Computed values

Compound  Space group  Theory  Remark  Result  observed
trigonal S (sulfur)  P3₁21  SevenNet-0 (machine-learned potential)  doubtful: it relaxed to a cell whose proportions differ from the given one's by over 8%  elastic constant C44 0.96 GPa; Poisson's ratio (Hill average) 0.276  S (amorphous, glassy): Poisson's ratio 0.379 (273 K)
trigonal AuB₂C₂Li  P3̄m1  MACE-MPA-0 (machine-learned potential)  doubtful: it relaxed to a cell whose proportions differ from the given one's by over 8%  elastic constant C44 3.01 GPa  -
rhombohedral ZnSiO₃ (zinc metasilicate)  R32  rigid-ion Morse (force field)  -  elastic constant C44 44.20 GPa; Poisson's ratio (Hill average) 0.349; longitudinal speed of sound in a polycrystal 7.784 km/s; transverse speed of sound in a polycrystal 3.747 km/s; elastic Debye temperature 603.9 K  -
rhombohedral CdSb₂Sn  R3m  SevenNet-l3i5 (machine-learned potential)  -  elastic constant C44 4.90 GPa  -
rhombohedral antimony selenide  -  vdW-DF-cx  -  elastic constant C44 28.71 GPa; Poisson's ratio (Hill average) 0.220  -
tetragonal O₂PbSr  P4/mmm  PBEsol  -  elastic constant C44 40.14 GPa; Poisson's ratio (Hill average) 0.285; longitudinal speed of sound in a polycrystal 4.540 km/s; transverse speed of sound in a polycrystal 2.488 km/s; elastic Debye temperature 320.5 K  -
tetragonal As₅GaIn₄  I4̄m2  PET-OMAD-S (machine-learned potential)  -  elastic constant C44 34.48 GPa; Poisson's ratio (Hill average) 0.295; Vickers hardness (empirical estimate) 3.855 GPa; longitudinal speed of sound in a polycrystal 3.981 km/s; transverse speed of sound in a polycrystal 2.148 km/s; elastic Debye temperature 237.6 K  -
hexagonal LaPb₂Ru₃  P6/mmm  SevenNet-l3i5 (machine-learned potential)  -  elastic constant C44 34.49 GPa  -
ScInAlN3  P3m1  MACE-MPA-0 (machine-learned potential)  -  elastic constant C44 99.26 GPa; Poisson's ratio (Hill average) 0.273; longitudinal speed of sound in a polycrystal 7.803 km/s; transverse speed of sound in a polycrystal 4.358 km/s; elastic Debye temperature 649.7 K  -
hexagonal Co₃Ge₂Hf₃Si  P6̄2m  PET-OMat-S (machine-learned potential)  -  elastic constant C44 113.2 GPa  -
hexagonal C₂MoSiTi₂  P6̄m2  PET-OMat-S (machine-learned potential)  -  elastic constant C44 148.4 GPa; Poisson's ratio (Hill average) 0.248; longitudinal speed of sound in a polycrystal 8.127 km/s; transverse speed of sound in a polycrystal 4.704 km/s; elastic Debye temperature 679.5 K  -
tetragonal Co₆NbTa  P4/mmm  PET-OMat-S (machine-learned potential)  -  elastic constant C44 156.4 GPa; Poisson's ratio (Hill average) 0.272; longitudinal speed of sound in a polycrystal 5.809 km/s; transverse speed of sound in a polycrystal 3.250 km/s; elastic Debye temperature 469.7 K  -
tetragonal InNaO  P4/mmm  SevenNet-0 (machine-learned potential)  -  elastic constant C44 21.31 GPa; Poisson's ratio (Hill average) 0.250; longitudinal speed of sound in a polycrystal 3.981 km/s; transverse speed of sound in a polycrystal 2.299 km/s; elastic Debye temperature 293.4 K  -
trigonal AgCuRh  P3m1  PET-OMat-S (machine-learned potential)  -  elastic constant C44 40.93 GPa; Poisson's ratio (Hill average) 0.337; longitudinal speed of sound in a polycrystal 4.585 km/s; transverse speed of sound in a polycrystal 2.276 km/s; elastic Debye temperature 311.3 K  -
Mn2Fe5  R-3m  MEAM (force field)  -  elastic constant C44 33.28 GPa; Poisson's ratio (Hill average) 0.382; longitudinal speed of sound in a polycrystal 5.284 km/s; transverse speed of sound in a polycrystal 2.308 km/s; elastic Debye temperature 339.2 K  -
rhombohedral Mg₅SSe₄  R3m  PET-OMat-S (machine-learned potential)  -  elastic constant C44 13.39 GPa; Poisson's ratio (Hill average) 0.347; longitudinal speed of sound in a polycrystal 4.742 km/s; transverse speed of sound in a polycrystal 2.293 km/s; elastic Debye temperature 258.4 K  -
CsCl-type AuY  -  PBE  -  elastic constant C44 33.52 GPa; Poisson's ratio (Hill average) 0.330; longitudinal speed of sound in a polycrystal 3.565 km/s; transverse speed of sound in a polycrystal 1.794 km/s; elastic Debye temperature 209.3 K  -
Mg2SnPF3  P4/mmm  SevenNet-l3i5 (machine-learned potential)  -  elastic constant C44 18.29 GPa  -
trigonal HfN₆W₂Zr₃  P3̄m1  MACE-MPA-0 (machine-learned potential)  -  elastic constant C44 89.18 GPa; Poisson's ratio (Hill average) 0.326; longitudinal speed of sound in a polycrystal 6.051 km/s; transverse speed of sound in a polycrystal 3.074 km/s; elastic Debye temperature 452.8 K  -
Zn2Ge  Fm-3m  PBEsol  -  elastic constant C44 20.03 GPa; Poisson's ratio (Hill average) 0.402; longitudinal speed of sound in a polycrystal 3.780 km/s; transverse speed of sound in a polycrystal 1.528 km/s; elastic Debye temperature 198.5 K  -
rhombohedral NiO (nickel oxide)  R3̄m  AM05  -  elastic constant C44 106.3 GPa; largest spin moment on one atom 1.194 μB; Poisson's ratio (Hill average) 0.350; longitudinal speed of sound in a polycrystal 6.750 km/s; transverse speed of sound in a polycrystal 3.243 km/s; elastic Debye temperature 527.4 K  ordered moment 1.8 μB (NaCl type, rhombohedrally distorted, for Ni), Poisson's ratio 0.278 (trigonal, single crystal, 296 K, Hill average from single-crystal constants, ultrasonic pulse), longitudinal speed of sound 6.58 km/s (trigonal, single crystal, 296 K, Hill average from single-crystal constants, ultrasonic pulse), transverse speed of sound 3.651 km/s (trigonal, single crystal, 296 K, Hill average from single-crystal constants, ultrasonic pulse), Debye temperature 571.8 K (trigonal, single crystal, 300 K, from elastic constants, ultrasonic pulse)
Sr2ZrNbO6  P4/mmm  SevenNet-l3i5 (machine-learned potential)  -  elastic constant C44 47.43 GPa  -
trigonal Hg₂STe  P3m1  PBEsol  -  elastic constant C44 10.82 GPa; Poisson's ratio (Hill average) 0.378; longitudinal speed of sound in a polycrystal 2.880 km/s; transverse speed of sound in a polycrystal 1.276 km/s; elastic Debye temperature 138.0 K  -
trigonal Co₈NbTaTi₂  P3m1  PET-OMat-S (machine-learned potential)  -  elastic constant C44 64.82 GPa  -